DFT results

- Ir (space group Fm-3m, No. 225), randomly placed W atoms on Ir sites, defect-to-lattice-site ratio 12.0:100, frozen ions, orientationally averaged: r2SCAN + Kubo-Greenwood on PBEsol geometries (remark: spin-orbit coupling, which is left out, would probably raise it) residual (zero-temperature) resistivity 29.4 uOhm cm, residual resistivity per unit defect concentration 2.4 μΩ cm per % of sites
- Al2Pt (space group Fm-3m, No. 225), randomly placed Al vacancies, mean over directions with stationary atoms, defect-to-lattice-site ratio 5.8:100, or 9% of the aluminum positions: r2SCAN + Kubo-Greenwood on PBEsol geometries (remark: over 15% unsure, as the sampled cells differ; spin-orbit coupling, which is left out, would probably raise it; the lattice partly rebuilt itself on relaxing; a cell changed shape, which a film might not allow) residual (zero-temperature) resistivity 48.5 uOhm cm, residual resistivity per unit defect concentration 8.4 μΩ cm per % of sites
- Cu (space group Fm-3m, No. 225), randomly placed Co atoms on Cu sites, 2.9 defects per 100 lattice sites, initialized ferromagnetically, no phonons, orientationally averaged, Mott two-current model without spin mixing: r2SCAN + Kubo-Greenwood on PBEsol geometries (remark: over 15% unsure, as the sampled cells differ; spin mixing could raise it severalfold; functionals differ widely on it; a cell was relaxed with other moments than it ended with; this functional tends to overestimate metals' moments) residual (zero-temperature) resistivity 0.36 uOhm cm, residual resistivity per unit defect concentration 0.12 μΩ cm per % of sites
- W (space group Im-3m, No. 229), randomly placed Nb atoms on W sites, defect-to-lattice-site ratio 25.0:100, frozen ions, orientationally averaged: LDA + Kubo-Greenwood on PBEsol geometries (remark: spin-orbit coupling, which is left out, would probably raise it) residual (zero-temperature) resistivity 5.1 uOhm cm, residual resistivity per unit defect concentration 0.20 μΩ cm per % of sites
- Mo (space group Im-3m), randomly placed Ar atoms on Mo sites, 6.0 per 100 lattice sites, atoms at rest, averaged over directions: r2SCAN + Kubo-Greenwood on PBEsol geometries residual (zero-temperature) resistivity 51.6 uOhm cm, residual resistivity per unit defect concentration 8.6 μΩ cm per % of sites
- ScAl3 (space group Pm-3m, No. 221), randomly placed Ag atoms on Al sites, mean over directions with stationary atoms, defect-to-lattice-site ratio 2.9:100, or 4% of the aluminum positions: r2SCAN + Kubo-Greenwood on PBEsol geometries residual (zero-temperature) resistivity 15.1 uOhm cm, residual resistivity per unit defect concentration 5.2 μΩ cm per % of sites
- NiSi (space group Pnma, No. 62), randomly placed Ag atoms on Ni sites, mean over directions with stationary atoms, defect-to-lattice-site ratio 12.0:100, or 24% of the nickel positions: r2SCAN + Kubo-Greenwood on PBEsol geometries residual (zero-temperature) resistivity 21.8 uOhm cm, residual resistivity per unit defect concentration 1.8 μΩ cm per % of sites
- Ru30Ta45C25 (amorphous), melt-quenched, frozen ions: PBEsol + Kubo-Greenwood (remark: the same calculation in r2SCAN missed its lab check on glasses; a learned potential made the glass) ρ(T → 0) 176 uOhm cm